Computed values

| Compound | System | Method | Remark | Result |
|---|---|---|---|---|
| one Sn atom on suspended single-layer 1T-ZrS$_{2}$ with a closest-spaced pair of V_S, one per face | where it lands | r²SCAN+rVV10 | this method missed its lab check | distance from the sheet's mid-plane 2.62 Å |
| one Li atom on free-standing graphene with a divacancy | where it lands | r²SCAN+rVV10 | this method missed its lab check | distance from the sheet's mid-plane 1.42 Å |
| one He atom on free-standing graphene with a six-atom hole (one ring) whose 6 rim atoms are replaced by N | at the transition state for passing through | r²SCAN+rVV10 | - | distance from the sheet's mid-plane 0.01 Å; lateral distance from the defect's centre 0.00 Å; Bader charge of He -0.02 e; shortest distance from the guest He to the sheet's N 2.84 Å; widening of the opening (mean in-plane move of the nearest atoms away from the guest) 0.00 Å; largest displacement of an atom of the sheet 0.00 Å |
| single Mo atom on freestanding monolayer h-BN with a tetravacancy (one N and its three nearest neighbours missing) | where it lands | r²SCAN+rVV10 | this method missed its lab check | distance from the sheet's mid-plane 0.02 Å |
| one Al atom on free-standing single-layer h-BN with a tetravacancy (one N and its three neighbours) where O replaces each of the 6 rim atoms | at the transition state for passing through | r²SCAN+rVV10 | - | distance from the sheet's mid-plane 0.00 Å; Bader charge of Al 0.20 e; Hirshfeld moment of Al 0.73 μB; net spin moment 1 μB; shortest Al-O distance 2.58 Å; shortest Al-B distance 2.96 Å |
| one Ar atom on free-standing pristine graphene | in its physisorption well | r²SCAN+rVV10 | - | distance from the sheet's mid-plane 3.32 Å; Bader charge of Ar 0.00 e; shortest distance from the guest Ar to the sheet's C 3.54 Å; largest displacement of an atom of the sheet 0.02 Å; net spin moment 0.00 μB |
| Sn single atom on free-standing 1L h-BN with a four-atom vacancy cluster (one N plus three neighbours) terminated by 6 H, one per rim atom | where it lands | r²SCAN+rVV10 | this method missed its lab check | distance from the sheet's mid-plane 2.71 Å |
| single Ar atom on freestanding pristine hexagonal 2L-SiO$_{2}$ | at the transition state for passing through | r²SCAN+rVV10 | - | distance from the sheet's mid-plane 2.09 Å; Bader charge of Ar -0.02 e; shortest distance from the guest Ar to the sheet's O 2.72 Å; shortest distance from the guest Ar to the sheet's Si 3.10 Å; widening of the opening (mean in-plane move of the nearest atoms away from the guest) 0.06 Å; largest displacement of an atom of the sheet 0.12 Å |
| Rh adatom on freestanding h-BN monolayer with a B vacancy, biaxially stretched by 6% | at the transition state for passing through | r²SCAN+rVV10 | - | distance from the sheet's mid-plane 0.00 Å; Bader charge of Rh 0.85 e; Hirshfeld moment of Rh 0.00 μB; net spin moment 0 μB; shortest Rh-N distance 1.87 Å; deformation energy of the sheet 0.27 eV |
| one Nb atom on a free-standing pristine ZrS$_{2}$ monolayer with the octahedral 1T structure | at the transition state for passing through | r²SCAN+rVV10 | - | distance from the sheet's mid-plane 0.17 Å; Bader charge of Nb 1.40 e; Hirshfeld moment of Nb 0.43 μB; net spin moment 1 μB; shortest Nb-S distance 2.37 Å; shortest Nb-Zr distance 2.81 Å |
| single Ca atom on freestanding monolayer h-BN with a tetravacancy (one N and its three nearest neighbours missing) | where it lands | r²SCAN+rVV10 | this method missed its lab check | distance from the sheet's mid-plane 0.00 Å |
| single Mo atom on free-standing graphene with a four-atom hole made by removing one C and the three atoms bonded to it, whose 6 rim atoms each carry one H | at the transition state for passing through | r²SCAN+rVV10 | - | distance from the sheet's mid-plane 0.53 Å; Bader charge of Mo 0.99 e; Hirshfeld moment of Mo 3.50 μB; net spin moment 4 μB; shortest Mo-C distance 2.16 Å; deformation energy of the sheet 1.44 eV |
| single Hf adatom on a free-standing h-BN monolayer containing a divacancy | at the transition state for passing through | r²SCAN+rVV10 | - | distance from the sheet's mid-plane 0.00 Å; Bader charge of Hf 1.65 e; Hirshfeld moment of Hf 1.09 μB; net spin moment 2 μB; shortest Hf-N distance 1.97 Å; shortest Hf-B distance 2.29 Å |
| one cesium atom on free-standing graphene with a six-atom hole (one ring) whose 6 rim atoms each carry one fluorine atom | at the transition state for passing through | r²SCAN+rVV10 | - | distance from the sheet's mid-plane 0.00 Å; Bader charge of Cs 0.92 e; shortest Cs-F distance 2.63 Å; shortest Cs-C distance 3.15 Å; deformation energy of the sheet 3.34 eV |
| one Co atom on free-standing pristine monolayer 1H-WSe$_{2}$, at 4% biaxial tension | at the transition state for passing through | r²SCAN+rVV10 | - | distance from the sheet's mid-plane 1.90 Å; Bader charge of Co 0.27 e; Hirshfeld moment of Co 1.17 μB; net spin moment 1 μB; shortest Co-W distance 2.19 Å; shortest Co-Se distance 2.21 Å |
| single Ir atom on freestanding pristine monolayer WSe$_{2}$ in the 1H phase | at the transition state for passing through | r²SCAN+rVV10 | - | distance from the sheet's mid-plane 0.74 Å; Bader charge of Ir -0.31 e; Hirshfeld moment of Ir 0.14 μB; net spin moment 1 μB; shortest Ir-Se distance 2.39 Å; shortest Ir-W distance 2.40 Å |
| single Sc atom on free-standing graphene with an O-doped divacancy (4 rim C atoms replaced by O) | at its deepest site | r²SCAN+rVV10 | - | distance from the sheet's mid-plane 0.32 Å; Bader charge of Sc 1.90 e; shortest Sc-O distance 1.91 Å; shortest Sc-C distance 2.12 Å |
| one platinum atom on free-standing graphene with a six-atom hole (one ring) whose 6 rim atoms each carry one fluorine atom | at the transition state for passing through | r²SCAN+rVV10 | - | distance from the sheet's mid-plane 1.57 Å; Bader charge of Pt 0.28 e; Hirshfeld moment of Pt 0.00 μB; net spin moment 0 μB; shortest Pt-C distance 1.95 Å; deformation energy of the sheet 3.10 eV |
| isolated Zn atom on substrate-free 1H-WSe$_{2}$ single layer with a through-thickness Se divacancy, one Se atom missing from each face at the same lateral site | where it lands | r²SCAN+rVV10 | this method missed its lab check | distance from the sheet's mid-plane 2.31 Å |
| Cu adatom on free-standing single-layer 1H-MoS$_{2}$ with a 21.8° tilt boundary of 5- and 7-fold rings containing Mo-Mo bonds | where it lands | r²SCAN+rVV10 | this method missed its lab check | distance from the sheet's mid-plane 1.41 Å |
| one Ar atom on free-standing monolayer h-BN with a four-atom hole (one N and its three neighbours) whose 6 rim atoms each carry one H | at the transition state for passing through | r²SCAN+rVV10 | - | distance from the sheet's mid-plane 0.15 Å; lateral distance from the defect's centre 0.14 Å; Bader charge of Ar -0.01 e; shortest distance from the guest Ar to the sheet's H 2.16 Å; shortest distance from the guest Ar to the sheet's N 2.77 Å; widening of the opening (mean in-plane move of the nearest atoms away from the guest) 0.12 Å |
| single Nb adatom on a free-standing pristine GaSe monolayer | where it lands | r²SCAN+rVV10 | this method missed its lab check | distance from the sheet's mid-plane 4.22 Å |
| isolated Pd atom on substrate-free 1H-NbS$_{2}$ single layer with a through-thickness S divacancy, one S atom missing from each face at the same lateral site | at the transition state for passing through | rev-vdW-DF2 | - | distance from the sheet's mid-plane 0.01 Å; Bader charge of Pd -0.72 e; Hirshfeld moment of Pd 0.00 μB; net spin moment 0 μB; shortest Pd-Nb distance 2.43 Å; deformation energy of the sheet 1.01 eV |
| isolated Ta atom on suspended pristine bilayer SiO$_{2}$ (hexagonal) | at its deepest site | r²SCAN+rVV10 | - | distance from the sheet's mid-plane 2.55 Å; Bader charge of Ta 1.46 e; Hirshfeld moment of Ta 2.04 μB; net spin moment 3 μB; shortest Ta-O distance 1.95 Å; shortest Ta-Si distance 2.61 Å |